Simulation summary

| Crystal | Space group | measured | Functional | E_f [eV/atom] |
|---|---|---|---|---|
| BN | F-43m | formation enthalpy = -266.8 kJ/mol (cubic (c-BN), 298 K, fluorine combustion calorimetry) | r²SCAN+rVV10 | -1.39 |
| Hf3Ir2In3 | P-62m, #189 | - | DFT-r2SCAN | -0.69 |
| ZnIn4P4S | R3m, #160 | - | DFT-r2SCAN | -0.46 |
| tetragonal double perovskite Sr2CdWO6 | - | - | DFT-r2SCAN | -2.62 |
| TiNb6Mo3 | C2/m, #12 | - | DFT-r2SCAN | -0.06 |
| Li3GdI3Br3 | Cm | - | r²SCAN+rVV10 | -1.65 |
| Na2PbIn2O6 | C2/m, #12 | - | DFT-r2SCAN | -1.61 |
| Sr2Pd5Zn4 | Fmmm | - | DFT-r2SCAN | -0.61 |
| BaCu5P3 | Cmcm, #63 | - | DFT-r2SCAN | -0.43 |
| SrBe2As2 | I4/mmm | - | r²SCAN+rVV10 | -0.75 |
| YPt7Sb2 | I4/mmm, #139 | - | DFT-r2SCAN | -0.63 |
| Hg2NpO4 | C2/c | - | r²SCAN+rVV10 | -1.76 |
| Sm3Ga5O12 | Ia-3d, #230 | - | DFT-r2SCAN | -2.79 |
| Ca2CoTaO6 | P21/c | - | r²SCAN+U | -2.87 |
| Ba7SrTi8O24 | I4mm, #107 | - | r²SCAN+rVV10 | -3.49 |
| SrMoN2 | P63/mmc | - | DFT-r2SCAN | -0.78 |